First-principles data

IrSbS₄ (C2/m), at 300 K by r²SCAN+rVV10 → median speed (heat carriers along the best direction) 2.6 km/s, median lifetime (heat carriers along the best direction) 28 ps
GaAl₂As₃ (Cc) by r2SCAN → Frohlich mass (hole) 0.52 m_e, Frohlich mass (electron) 0.38 m_e
MgInAlO₄ (P4₁22), at 600 K by r2SCAN → lattice thermal conductivity within one 100 nm grain (a) 5.6 W/(m K), lattice thermal conductivity within one 100 nm grain (b) 5.6 W/(m K), lattice thermal conductivity within one 100 nm grain (c) 6.0 W/(m K)
NH₄LiBeF₄ (Pna2₁) by r2SCAN → refractive indices for light polarised (along a) 1.368, refractive indices for light polarised (along b) 1.360, refractive indices for light polarised (along c) 1.365
ordered W₀.₅Mo₀.₅TeSe (P6̄m2), at 300 K by r²SCAN+rVV10 → cubic forces at classical thermal displacements percent of harmonic 13, four phonon percent of heat carrying phonons scattering 3, tunnelling percent of conductivity 0.00
RbVF4·2H2O (C2/c) by r²SCAN+U → rms displacement along one axis at 0 K (Rb) 0.058 Å, rms displacement along one axis at 0 K (V) 0.046 Å, rms displacement along one axis at 0 K (O) 0.071 Å, rms displacement along one axis at 0 K (H) 0.131 Å, rms displacement along one axis at 0 K (F) 0.072 Å
ZnSeO3 (Pbca) by r2SCAN → rms displacement along one axis at 298 K (Zn) 0.100 Å, rms displacement along one axis at 298 K (Se) 0.088 Å, rms displacement along one axis at 298 K (O) 0.110 Å
BiCuO₂ (Immm) by HSE06 → electronic permittivity 5.51, refractive index 2.35, birefringence 0.282, reflectance below the gap 0.162, electronic polarisability 9.45 Å³ per formula unit